Computed values

* Ta4AuSiC2 [P-6m2], (11-20) surface plane, 6.3 Å thick layer: HSE06 (remark: doubtful: it includes the strain energy of another functional's geometry) surface energy σ 2.69 J m⁻²
* Ag8Cu, (001) film, about 11 Å thick ({311} on the underlying cubic axes): PBEsol density of states within about 0.2 eV of the Fermi energy 0.295 states/eV per atom
* intermetallic PuZn2 [Fd-3m]: r2SCAN magnetic moment 1.81 μB per atom
* Y2Rh2Zn [C2/c], (010) surface, 10.6 Å film: SG4 density of states within about 0.2 eV of the Fermi energy 0.601 states/eV per atom
* yttrium zirconium arsenide Y3ZrAs4 [Cmmm], Sb_{As} defect (next to 4 Y and 2 Zr), substitution level 1/16: r²SCAN+SOC density of states within about 0.4 eV of the Fermi energy 0.254 states/eV per atom
* calcium lanthanum telluride CaLa4Te5 [I4/m], I_{Te} defect (next to 1 Ca and 5 La), substitution level 1/15: MS-PBEl (remark: doubtful: it includes the strain energy of another functional's geometry) substitution energy 1.30 eV
* BaScSi [P4/nmm]: r2SCAN formation energy -0.56 eV/atom
* intermetallic ZrAgAl [P-6m2], (11-20) surface plane, 4.5 Å thick layer: r2SCAN average nearest-neighbor distance 2.821 Å, height difference between the highest and lowest nuclei in the film 2.630 Å, shortest interatomic contact 2.766 Å
* zinc-blende SiGe [F-43m]: HSE03 calculated largest spacing between adjacent energy levels near the Fermi level 1.048 eV, calculated energy of the lowest unoccupied state relative to the highest occupied state 1.048 eV; vs lab value: Si0.5Ge0.5 (alloy, amorphous): optical gap = 1.43 eV (film, hydrogenated a-Si,Ge:H, about 50 at.% Ge, magnetron sputtered, Tauc plot)
* intermetallic Pd5Ag4Zn [P4/mmm], (110) surface plane, 8.0 Å thick layer: rev-vdW-DF2 (remark: doubtful) density of states within about 0.2 eV of the Fermi energy 0.402 states/eV per atom
* Sc4Y4As4BiSb3 [R3m]: SCAN+rVV10 (remark: doubtful: it includes the strain energy of another functional's geometry) ΔH_mix relative to ScYAsSb (R3m) and ScYAsBi (R3m) 0.859 meV atom⁻¹
* Ca2ZnO3 [Immm], (001) surface, 14.5 Å film: r2SCAN CBM depth below vacuum 1.14 eV
* TlO3Cl [R3m], V_{Cl} (q = 0) defect, 35 atoms per supercell, pure elements as reference: LDA (remark: doubtful: it includes the strain energy of another functional's geometry) energy of formation 4.76 eV
* intermetallic Ta3TiV6Cu2 [R3m]: SG4 density of states within about 0.4 eV of the Fermi energy 1.173 states/eV per atom
* zirconium titanium selenide ZrTiSe4 [P2/m]: r²SCAN+D3(BJ)+SOC density of states within about 0.4 eV of the Fermi energy 0.215 states/eV per atom
* Co4Si3Ge [Cm]: LDA (remark: doubtful: it includes the strain energy of another functional's geometry) ΔH_mix relative to CoGe (C2/m) and CoSi (C2/m) 5.325 meV atom⁻¹